We ran r2SCAN meta-GGA on Sc<sub>3</sub>Ti<sub>5</sub>N<sub>5</sub> [C2/m] and found that its atomic volume is 12 Å3/atom. We ran r2SCAN meta-GGA on FeCoSi<sub>2</sub> [P2<sub>1</sub>] and found that its largest atomic magnetic moment is 0.74 μB, its magnetisation μ<sub>0M</sub> is 0.28 T, its spin polarization ratio at the Fermi energy (absolute value) is 43 % and its min(E<sub>non</sub>-FM) − E<sub>FM</sub> is 24 meV per magnetic atom.